ωB97X-D3(BJ) gives the product complex for the gas-phase abstraction reaction MoBr4 + SiH3 → MoBr3 + SiH3Br (spin quartet) an entropy at 298 K and 1 bar relative to the separated reactants of -129.5 J/(mol K), a total Hirshfeld charge on the first reactant's atoms of -0.17 e and a net spin population on the first reactant's atoms of 2.98.
ωB97X-D3(BJ) predicts that the product complex of the gas-phase ligand exchange TaBr5 + Zn(C2H5)2 → Ta(C2H5)Br4 + Zn(C2H5)Br (singlet) has an entropy at 298 K and 1 bar relative to the separated reactants of -171.4 J/(mol K), a Br-Zn distance (shorter additional bond between the two reactants) of 2.54 Å, a Br-Zn Mayer bond order (shorter additional bond between the two reactants) of 0.41, a Br-Zn distance (longer additional bond between the two reactants) of 2.57 Å, a Br-Zn Mayer bond order (longer additional bond between the two reactants) of 0.36 and a total Hirshfeld charge on the first reactant's atoms of -0.05 e.